Relaxed structures from a DFT study of S on C's site at the 90° Shockley partial in C (Fd-3m)

They can include metastable forms and reference structures, such as a clean host or a free molecule. Learned potentials proposed many of the starting structures, and made any amorphous part.

The defect in the dipole's cell (C575S), relaxed in r2SCAN:
576
Lattice="12.3639 -12.4029 0.0097 13.8274 12.4029 -0.0127 0 0 10.0687" pbc="T T T"
C 12.92 -10.569 0.014
C 14.332 -10.036 0.016
C 14.274 -8.493 0.011
C 11.356 -7.994 0.007
C 15.698 -7.962 0.009
C 11.336 -6.441 0.006
C 15.688 -6.436 0.009
C 12.797 -5.925 0.008
C 17.129 -5.932 0.005
C 12.821 -4.379 0.008
C 17.149 -4.414 0.011
C 14.289 -3.872 0.008
C 18.597 -3.937 0.026
C 9.898 -3.842 0.003
C 22.847 -2.457 0.013
C 18.641 -2.412 0.04
C 9.962 -2.288 0.007
C 14.361 -2.328 0.007
C 2.359 -1.81 0.015
C 11.482 -1.79 0.007
C 15.834 -1.832 0.002
C 2.193 -0.244 0.032
C 11.633 -0.245 0.017
C 0.705 0.264 0.016
C 4.979 0.319 0.045
C 13.121 0.26 0.005
C 13.254 1.806 0.006
C 17.648 1.76 -0.001
C 4.832 1.893 0.007
C 8.998 1.926 0.019
C 14.739 2.317 0.002
C 23.802 2.321 -0.004
C 10.432 2.373 0.008
C 19.24 3.849 0.017
C 10.486 3.896 0.007
C 14.811 3.864 0.002
C 20.744 4.348 -0.006
C 11.933 4.39 0.005
C 16.291 4.378 0
C 7.639 5.939 0.003
C 11.957 5.92 0.005
C 16.312 5.934 -0.001
C 9.084 6.421 0.017
C 13.4 6.439 0.001
C 17.78 6.461 -0.001
C 9.084 7.924 0.035
C 13.385 7.979 0.001
C 17.763 8.021 -0.005
C 10.513 8.438 0.009
C 14.82 8.509 -0.002
C 14.757 10.054 -0.001
C 11.867 10.527 -0.002
C 20.09 -1.993 0.148
C 19.15 2.287 0.11
C 8.777 0.445 0.174
C 20.443 -0.537 0.455
C 7.273 0.457 0.843
C 21.918 -0.484 1.116
C 6.946 1.942 1.139
C 7.662 -3.811 1.23
C 7.675 -2.231 1.201
C 9.266 -1.74 1.248
C 18.105 -0.323 1.238
C 15.297 0.243 1.245
C 8.327 2.471 1.25
C 21.485 3.816 1.248
C 5.48 4.456 1.233
C 10.745 -10.592 1.266
C 12.17 -10.052 1.27
C 12.102 -8.506 1.267
C 16.423 -8.47 1.262
C 9.141 -8.029 1.261
C 13.54 -7.982 1.268
C 9.125 -6.45 1.258
C 13.523 -6.44 1.267
C 17.841 -6.443 1.258
C 19.285 -5.965 1.271
C 6.175 -5.932 1.262
C 10.6 -5.926 1.264
C 14.97 -5.925 1.267
C 19.295 -4.468 1.285
C 10.618 -4.365 1.264
C 14.994 -4.391 1.267
C 6.168 -4.341 1.254
C 20.731 -3.997 1.329
C 12.105 -3.86 1.267
C 16.447 -3.895 1.268
C 16.511 -2.357 1.266
C 3.128 -2.314 1.273
C 12.175 -2.314 1.268
C 22.134 -1.979 1.276
C 17.962 -1.885 1.276
C 4.588 -1.756 1.281
C 13.667 -1.808 1.265
C 13.802 -0.263 1.258
C 4.434 -0.196 1.342
C 9.518 -0.191 1.312
C 24.746 0.239 1.254
C 2.889 0.296 1.303
C 10.977 0.281 1.284
C 19.89 1.695 1.337
C 11.102 1.829 1.27
C 15.436 1.789 1.261
C 2.71 1.857 1.268
C 21.522 2.213 1.252
C 12.566 2.327 1.266
C 16.944 2.287 1.266
C 4.098 2.404 1.259
C 17.016 3.85 1.26
C 12.635 3.869 1.264
C 8.346 3.955 1.261
C 9.786 4.418 1.266
C 14.099 4.381 1.261
C 18.511 4.366 1.272
C 9.802 5.925 1.274
C 14.123 5.926 1.26
C 18.523 5.942 1.261
C 11.24 6.429 1.268
C 15.581 6.449 1.258
C 11.231 7.95 1.269
C 15.563 8.001 1.257
C 12.652 8.486 1.262
C 17.017 8.537 1.255
C 12.597 10.026 1.258
C 14.005 10.566 1.257
C 13.856 12.137 1.258
C 20.734 -2.513 1.373
C 19.56 0.14 1.467
C 7.371 -0.158 2.316
C 7.022 -1.696 2.448
C 6.204 2.469 2.436
C 12.922 -10.568 2.53
C 14.333 -10.033 2.533
C 9.899 -8.53 2.519
C 14.274 -8.493 2.527
C 11.355 -7.996 2.523
C 15.699 -7.968 2.525
C 6.915 -6.459 2.518
C 11.336 -6.442 2.523
C 15.686 -6.442 2.525
C 8.389 -5.922 2.514
C 12.797 -5.926 2.524
C 17.124 -5.94 2.521
C 12.821 -4.381 2.525
C 17.14 -4.429 2.528
C 8.395 -4.337 2.507
C 18.58 -3.967 2.535
C 14.288 -3.873 2.525
C 5.431 -3.811 2.518
C 9.892 -3.835 2.523
C 18.601 -2.481 2.546
C 22.835 -2.423 2.539
C 9.946 -2.278 2.529
C 14.359 -2.331 2.523
C 5.39 -2.214 2.512
C 2.35 -1.81 2.527
C 11.475 -1.786 2.532
C 15.824 -1.833 2.521
C 15.951 -0.283 2.506
C 24.04 -0.3 2.488
C 2.188 -0.242 2.538
C 11.626 -0.244 2.547
C 17.41 0.189 2.479
C 22.495 0.184 2.451
C 0.711 0.265 2.523
C 13.123 0.261 2.532
C 17.647 1.742 2.537
C 13.255 1.805 2.525
C 22.329 1.752 2.491
C 4.807 1.943 2.526
C 8.966 1.875 2.518
C 10.416 2.349 2.526
C 14.74 2.314 2.521
C 23.79 2.316 2.503
C 19.254 3.824 2.54
C 10.478 3.885 2.524
C 14.812 3.863 2.518
C 6.201 3.964 2.474
C 7.632 4.449 2.512
C 11.929 4.384 2.523
C 16.295 4.375 2.516
C 20.749 4.35 2.513
C 7.64 5.947 2.526
C 11.954 5.916 2.523
C 16.315 5.936 2.514
C 9.085 6.424 2.539
C 13.398 6.437 2.519
C 17.79 6.466 2.513
C 13.383 7.978 2.518
C 17.774 8.038 2.51
C 10.506 8.453 2.534
C 14.818 8.508 2.515
C 14.753 10.053 2.514
C 11.855 10.538 2.514
C 8.824 0.316 2.553
C 19.241 2.232 2.581
C 9.085 7.925 2.558
C 19.985 -1.958 2.659
C 5.028 0.447 2.697
C 19.655 -0.464 2.95
C 6.52 0.454 3.376
C 18.153 -0.447 3.619
C 7.668 -2.227 3.749
C 21.949 -0.324 3.749
C 6.848 1.932 3.671
C 10.735 -10.592 3.779
C 12.166 -10.054 3.785
C 12.101 -8.507 3.784
C 16.421 -8.464 3.789
C 9.153 -8.009 3.778
C 13.54 -7.983 3.785
C 9.134 -6.441 3.775
C 13.522 -6.441 3.784
C 17.844 -6.44 3.778
C 19.286 -5.953 3.792
C 6.175 -5.93 3.775
C 10.604 -5.921 3.78
C 14.968 -5.928 3.784
C 10.622 -4.364 3.78
C 14.992 -4.396 3.785
C 19.295 -4.45 3.804
C 6.168 -4.343 3.772
C 20.73 -3.966 3.829
C 12.108 -3.86 3.783
C 16.439 -3.903 3.785
C 7.658 -3.811 3.765
C 16.496 -2.377 3.785
C 3.117 -2.321 3.777
C 12.18 -2.315 3.785
C 17.93 -1.931 3.776
C 22.096 -1.903 3.788
C 4.557 -1.756 3.776
C 13.671 -1.807 3.783
C 9.228 -1.74 3.808
C 13.808 -0.262 3.785
C 4.286 -0.189 3.839
C 15.296 0.244 3.773
C 24.733 0.243 3.756
C 2.84 0.29 3.806
C 10.928 0.287 3.819
C 20.121 1.73 3.848
C 11.093 1.828 3.789
C 15.438 1.791 3.779
C 2.706 1.861 3.785
C 12.562 2.325 3.782
C 16.955 2.293 3.775
C 21.577 2.292 3.78
C 4.098 2.42 3.786
C 8.291 2.391 3.76
C 8.329 3.918 3.77
C 12.633 3.868 3.78
C 17.019 3.852 3.773
C 21.519 3.852 3.769
C 9.776 4.4 3.782
C 14.097 4.381 3.776
C 18.516 4.365 3.777
C 5.483 4.454 3.754
C 9.796 5.916 3.789
C 14.122 5.926 3.775
C 18.524 5.944 3.769
C 11.237 6.425 3.782
C 15.579 6.449 3.771
C 11.228 7.95 3.783
C 15.561 8 3.77
C 12.65 8.488 3.777
C 17.012 8.537 3.767
C 12.594 10.032 3.773
C 14.005 10.568 3.771
C 13.858 12.138 3.762
C 20.721 -2.457 3.866
C 9.373 -0.196 3.858
C 20.499 0.176 3.996
C 6.428 -0.176 4.83
C 12.92 -10.568 5.048
C 14.333 -10.035 5.05
C 9.906 -8.522 5.04
C 14.274 -8.492 5.045
C 11.358 -7.992 5.042
C 15.699 -7.96 5.044
C 6.916 -6.451 5.035
C 11.338 -6.439 5.041
C 15.688 -6.434 5.043
C 8.392 -5.921 5.03
C 12.798 -5.924 5.042
C 17.13 -5.929 5.039
C 12.822 -4.378 5.043
C 17.15 -4.409 5.046
C 8.401 -4.344 5.023
C 14.29 -3.871 5.043
C 5.399 -3.837 5.03
C 9.899 -3.84 5.037
C 22.83 -2.429 5.041
C 5.342 -2.285 5.024
C 9.963 -2.287 5.041
C 14.362 -2.327 5.043
C 2.358 -1.808 5.048
C 11.483 -1.789 5.042
C 15.836 -1.831 5.038
C 6.797 -1.72 4.96
C 16.005 -0.287 5.009
C 24.087 -0.291 5.017
C 17.564 0.2 4.973
C 22.641 0.187 4.987
C 0.705 0.266 5.05
C 13.122 0.26 5.04
C 13.253 1.806 5.039
C 17.69 1.751 5.006
C 22.362 1.763 5.034
C 4.832 1.893 5.041
C 19.249 2.248 5.043
C 14.737 2.317 5.032
C 23.802 2.329 5.034
C 6.206 2.449 4.968
C 10.431 2.372 5.042
C 19.256 3.845 5.028
C 10.486 3.896 5.041
C 14.81 3.865 5.032
C 6.197 3.954 5.002
C 7.631 4.44 5.026
C 11.932 4.391 5.038
C 16.29 4.381 5.026
C 20.75 4.363 5.024
C 7.639 5.942 5.036
C 11.956 5.92 5.038
C 16.31 5.938 5.026
C 9.082 6.428 5.049
C 13.399 6.44 5.034
C 17.778 6.474 5.02
C 13.384 7.981 5.034
C 17.761 8.028 5.021
C 10.505 8.453 5.037
C 14.82 8.51 5.031
C 14.756 10.056 5.032
C 11.857 10.538 5.028
C 18.598 -3.926 5.06
C 18.638 -2.394 5.072
C 2.193 -0.243 5.066
C 11.634 -0.245 5.052
C 4.979 0.319 5.08
C 8.998 1.926 5.053
C 9.08 7.936 5.064
C 20.08 -1.935 5.165
C 8.777 0.445 5.208
C 20.413 -0.446 5.462
C 7.274 0.457 5.877
C 21.904 -0.457 6.134
C 7.676 -2.229 6.235
C 6.946 1.943 6.174
C 10.75 -10.59 6.298
C 12.173 -10.052 6.303
C 12.104 -8.505 6.301
C 16.423 -8.47 6.296
C 9.144 -8.021 6.296
C 13.541 -7.981 6.303
C 9.127 -6.444 6.293
C 13.524 -6.439 6.301
C 17.842 -6.441 6.292
C 19.286 -5.961 6.303
C 6.174 -5.917 6.29
C 10.602 -5.923 6.299
C 14.971 -5.924 6.301
C 19.294 -4.462 6.317
C 10.62 -4.363 6.299
C 14.996 -4.389 6.302
C 6.169 -4.335 6.286
C 12.106 -3.859 6.301
C 16.449 -3.892 6.304
C 7.663 -3.807 6.263
C 16.515 -2.352 6.304
C 3.127 -2.314 6.306
C 12.177 -2.312 6.303
C 22.124 -1.957 6.303
C 17.967 -1.877 6.317
C 4.588 -1.756 6.315
C 13.67 -1.806 6.3
C 9.267 -1.739 6.283
C 13.807 -0.261 6.293
C 18.121 -0.309 6.287
C 9.519 -0.191 6.346
C 15.308 0.248 6.278
C 24.74 0.241 6.283
C 2.889 0.295 6.337
C 10.977 0.281 6.318
C 11.103 1.829 6.304
C 15.44 1.795 6.281
C 19.88 1.755 6.343
C 2.71 1.857 6.302
C 21.528 2.234 6.294
C 12.566 2.328 6.3
C 16.949 2.301 6.273
C 4.098 2.404 6.293
C 8.327 2.472 6.284
C 21.489 3.833 6.283
C 12.635 3.869 6.297
C 17.013 3.868 6.276
C 8.346 3.956 6.294
C 9.786 4.419 6.299
C 14.099 4.382 6.292
C 18.502 4.421 6.265
C 5.48 4.457 6.267
C 9.802 5.927 6.304
C 14.123 5.928 6.292
C 18.515 5.969 6.268
C 11.239 6.431 6.297
C 15.58 6.451 6.288
C 11.229 7.954 6.297
C 15.563 8.002 6.289
C 12.651 8.488 6.292
C 17.016 8.539 6.287
C 12.594 10.029 6.287
C 14.003 10.567 6.289
C 13.853 12.137 6.289
C 20.728 -3.981 6.351
C 20.727 -2.488 6.393
C 4.434 -0.196 6.376
C 19.57 0.171 6.534
C 7.371 -0.158 7.351
C 6.915 -6.446 7.549
C 8.39 -5.914 7.547
C 8.397 -4.333 7.541
C 5.39 -2.214 7.546
C 7.022 -1.695 7.483
C 15.966 -0.273 7.544
C 24.04 -0.304 7.518
C 17.436 0.213 7.519
C 22.497 0.171 7.489
C 22.348 1.748 7.521
C 17.629 1.799 7.541
C 14.744 2.318 7.55
C 23.804 2.314 7.533
C 6.204 2.469 7.47
C 19.128 2.456 7.473
C 14.813 3.866 7.549
C 19.217 3.931 7.514
C 6.201 3.964 7.508
C 7.632 4.449 7.545
C 16.293 4.383 7.544
C 20.741 4.378 7.532
C 16.314 5.94 7.545
C 17.786 6.474 7.543
C 17.773 8.04 7.544
C 14.818 8.507 7.548
C 14.753 10.052 7.547
C 11.858 10.534 7.544
C 12.923 -10.569 7.563
C 14.334 -10.034 7.567
C 9.902 -8.529 7.552
C 14.274 -8.494 7.562
C 11.357 -7.995 7.557
C 15.699 -7.968 7.559
C 11.337 -6.441 7.557
C 15.686 -6.443 7.559
C 12.798 -5.925 7.559
C 17.124 -5.941 7.555
C 12.822 -4.379 7.559
C 17.14 -4.431 7.562
C 18.579 -3.97 7.569
C 14.29 -3.871 7.56
C 5.431 -3.809 7.552
C 9.893 -3.833 7.557
C 18.605 -2.487 7.582
C 22.841 -2.435 7.564
C 9.947 -2.276 7.564
C 14.362 -2.327 7.558
C 2.35 -1.812 7.561
C 11.476 -1.785 7.566
C 15.831 -1.828 7.557
C 2.187 -0.243 7.571
C 11.628 -0.243 7.581
C 0.71 0.264 7.555
C 8.824 0.316 7.588
C 13.126 0.262 7.566
C 13.257 1.807 7.557
C 4.807 1.942 7.56
C 8.966 1.875 7.552
C 10.417 2.35 7.559
C 10.478 3.886 7.557
C 11.93 4.384 7.555
C 7.64 5.947 7.558
C 11.954 5.917 7.555
C 9.085 6.425 7.568
C 13.398 6.437 7.552
C 9.085 7.926 7.583
C 13.383 7.978 7.55
C 10.509 8.448 7.559
C 19.999 -1.988 7.689
C 5.028 0.447 7.731
C 19.712 -0.523 8.015
C 6.52 0.453 8.41
C 18.183 -0.435 8.665
C 6.848 1.931 8.705
C 10.74 -10.596 8.812
C 12.168 -10.055 8.82
C 12.101 -8.508 8.818
C 16.421 -8.465 8.823
C 9.15 -8.008 8.81
C 13.539 -7.983 8.82
C 9.132 -6.44 8.808
C 13.522 -6.442 8.819
C 17.843 -6.443 8.812
C 19.286 -5.958 8.826
C 6.173 -5.928 8.811
C 10.604 -5.922 8.814
C 14.968 -5.928 8.818
C 19.296 -4.458 8.838
C 10.622 -4.364 8.815
C 14.992 -4.396 8.819
C 6.168 -4.342 8.808
C 12.108 -3.859 8.817
C 16.441 -3.904 8.82
C 7.658 -3.81 8.8
C 16.501 -2.376 8.82
C 3.118 -2.324 8.814
C 12.18 -2.314 8.819
C 7.667 -2.227 8.784
C 22.134 -1.956 8.827
C 17.938 -1.932 8.814
C 4.556 -1.758 8.811
C 13.672 -1.806 8.817
C 9.228 -1.74 8.842
C 22.01 -0.409 8.808
C 13.81 -0.26 8.818
C 15.298 0.248 8.806
C 24.736 0.237 8.791
C 2.839 0.289 8.84
S 19.913 1.591 8.798
C 11.094 1.829 8.823
C 15.437 1.797 8.812
C 2.705 1.86 8.82
C 12.565 2.326 8.816
C 16.945 2.312 8.808
C 21.633 2.287 8.776
C 4.098 2.419 8.82
C 8.291 2.391 8.794
C 21.508 3.85 8.792
C 8.329 3.918 8.803
C 12.635 3.869 8.814
C 17.011 3.866 8.808
C 9.776 4.4 8.815
C 14.099 4.381 8.81
C 18.5 4.393 8.808
C 5.483 4.452 8.788
C 9.796 5.916 8.822
C 14.123 5.926 8.81
C 18.518 5.953 8.809
C 11.239 6.423 8.815
C 15.58 6.448 8.807
C 11.231 7.944 8.815
C 15.562 7.998 8.806
C 12.652 8.484 8.81
C 17.013 8.533 8.804
C 12.598 10.027 8.806
C 14.007 10.566 8.805
C 13.859 12.136 8.795
C 20.736 -3.985 8.863
C 20.74 -2.494 8.902
C 4.286 -0.189 8.874
C 9.373 -0.195 8.892
C 10.928 0.287 8.853
C 20.64 -0.042 9.133
C 6.428 -0.177 9.864
C 6.797 -1.721 9.995
C 15.999 -0.288 10.043
C 17.548 0.197 10.01
C 22.666 0.155 10.035
C 6.206 2.449 10.002
C 6.197 3.953 10.037
C 9.901 -8.527 10.073
C 6.913 -6.459 10.07
C 8.39 -5.926 10.065
C 8.399 -4.347 10.058
C 5.399 -3.841 10.068
C 5.342 -2.287 10.06
C 24.103 -0.301 10.061
C 22.361 1.738 10.058
C 7.631 4.438 10.061
